[DFT (r2SCAN)] rhombohedral ordered Cd₀.₄Zn₀.₆S₀.₂Se₀.₈ in R3m, In_Cd center (next to 3 S and 1 Se), sublattice concentration 1/8: lattice parameter along the a axis = 4.102 Å, c lattice constant = 50.75 Å, average nearest-neighbor distance at the 4-coordinate dopant site = 2.610 Å, relative change in volume per atom = 0.974 %
[DFT (r2SCAN)] Hg2Cd3S3Te2 in Cm: lattice parameter along the a axis = 7.530 Å, b-axis length = 4.360 Å, c lattice constant = 18.02 Å, crystal density = 6.176 g/cm³, mean distance to the closest neighbouring atom = 2.604 Å, average nearest-neighbor distance around Cd (CN = 4) = 2.660 Å
[DFT (r2SCAN)] cubic BaZrO₃, Nb_Zr center, sublattice concentration 1/8: lattice parameter along the a axis = 4.193 Å, average nearest-neighbor distance at the 6-coordinate dopant site = 2.045 Å, relative change in volume per atom = -0.916 %
[DFT (r2SCAN)] TaW3MoN5 in P3m1: lattice parameter along the a axis = 2.874 Å, c lattice constant = 14.39 Å
[DFT (r2SCAN)] trigonal KNaOsCl₆ in P312, Ag_Na center, sublattice concentration 1/6: lattice parameter along the a axis = 6.768 Å, c lattice constant = 6.567 Å, average nearest-neighbor distance at the 6-coordinate dopant site = 2.748 Å, relative change in volume per atom = 0.155 %
[DFT (r2SCAN)] ordered W₀.₇₅Mo₀.₂₅STe, I_S center (site 2 of 2) in a sheet, sublattice concentration 1/12: lattice parameter along the a axis = 3.394 Å, b-axis length = 11.74 Å, vertical distance between the top and bottom atoms = 3.885 Å, average nearest-neighbor distance at the 3-coordinate dopant site = 2.821 Å, change in the in-plane area per atom = 1.704 %
[DFT (r2SCAN)] cubic ReSTe in F4̄3m, Cu_Re center, 6.25% Cu doping: lattice parameter along the a axis = 10.18 Å, average nearest-neighbor distance at the 3-coordinate dopant site = 2.384 Å, relative change in volume per atom = 1.165 %
[DFT (PBEsol)] Cr2CoGe in F-43m (remark: doubtful): lattice parameter along the a axis = 5.694 Å, crystal density = 8.474 g/cm³, mean distance to the closest neighbouring atom = 2.466 Å, shortest interatomic contact = 2.466 Å
[DFT (r2SCAN)] orthorhombic Ni₅CuGe₂ in Pbam, Bi_Ge center, sublattice concentration 1/8: lattice parameter along the a axis = 5.049 Å, b-axis length = 10.12 Å, c lattice constant = 3.615 Å, average nearest-neighbor distance at the 12-coordinate dopant site = 2.633 Å, relative change in volume per atom = 3.025 %
[DFT (PBEsol)] hexagonal AmCl₃ in P6₃/m: lattice parameter along the a axis = 7.331 Å, c lattice constant = 4.119 Å; vs expt.: a = 7.382, c = 4.214 Å (hexagonal)
[DFT (r2SCAN)] tetragonal Hf₄AlP in P4/mcc: lattice parameter along the a axis = 6.536 Å, c lattice constant = 5.290 Å, crystal density = 11.34 g/cm³, mean distance to the closest neighbouring atom = 2.706 Å, shortest interatomic contact = 2.645 Å
[DFT (r2SCAN)] orthorhombic ordered Ge₀.₇₅Si₀.₂₅ in Pmma, Pb_Ge center (site 3 of 3), sublattice concentration 1/24: lattice parameter along the a axis = 3.990 Å, b-axis length = 3.999 Å, c lattice constant = 11.28 Å, average nearest-neighbor distance at the 4-coordinate dopant site = 2.613 Å, relative change in volume per atom = 2.087 %